Computed values

- RbKS (F-43m): LDA E<sub>f</sub> -1.31 eV per atom
- NbFeAs (F-43m): r²SCAN E<sub>f</sub> -0.47 eV per atom
- YMn2In (No. 160): MACE-MPA-0 (machine-learned potential) second-order elastic constant C<sub>44</sub> 48.53 GPa, isotropic Poisson ratio (VRH) 0.280, v<sub>L</sub> (polycrystal) 4.532 km/s, aggregate shear-wave velocity V<sub>S</sub> 2.505 km/s, Debye temperature (elastic) 305.6 K
- SrAg<sub>2</sub>SiS<sub>3</sub>Se (P1): optPBE-vdW m<sub>e</sub>* 0.24 m_e
- Hg<sub>5</sub>S<sub>3</sub>SeTe (Imm2): PET-OMAD-S (machine-learned potential) E<sub>f</sub> -0.16 eV per atom
- HfAuAl (P6<sub>3</sub>/mmc): WC (remark: doubtful: it includes the strain energy of another functional's geometry) energy relative to the F-43m phase -19.26 meV/atom
- La<sub>2</sub>Cu<sub>3</sub>Ge (Pmm2): LDA calculated band gap E<sub>g</sub> 0.00 eV
- MoTiSiC3 (P3m1): PBEsol density of states within about 0.2 eV of the Fermi energy 0.435 states/eV per atom
- TiTaGe (I4/mmm): HSE12+SOC calculated band gap E<sub>g</sub> 0.00 eV
- HfPt<sub>2</sub>Ag (P4/mmm): PBEsol softest optical mode frequency at q = 0 (negative if unstable) 103.0 cm^-1
- Cd<sub>4</sub>TeSe<sub>3</sub> (P-43m): bond-order (force field) mixing enthalpy with respect to F-43m CdTe and F-43m CdSe 4.681 meV/atom
- gamma-TeO<sub>2</sub>, -1.2% strain applied along the [100] axis: r2SCAN+rVV10 strain energy per atom 0.440 meV/atom, σ (uniaxial, tension positive) -0.780 GPa